First-principles data

the gas-phase ligand exchange Pt(CH2CHCH2)2 + Si2H6 → PtH(CH2CHCH2) + CH2CHCH2SiH2SiH3 by ωB97X-D3(BJ) => entropy of the singlet transition state for step 2 of 2 relative to the separated reactants at 298 K and 1 bar -153.5 J/(mol K), zero-point energy contribution to the transition-state enthalpy relative to the separated reactants (singlet pathway, step 2 of 2) 4.3 kJ mol⁻¹
gas-phase ligand exchange between NbI5 and BCl3 to form NbClI4 and BCl2I by ωB97X-D3(BJ) => entropy of the singlet transition state for step 1 of 2 relative to the separated reactants at 298 K and 1 bar -178.0 J/(mol K), zero-point energy contribution to the transition-state enthalpy relative to the separated reactants (singlet pathway, step 1 of 2) 0.6 kJ mol⁻¹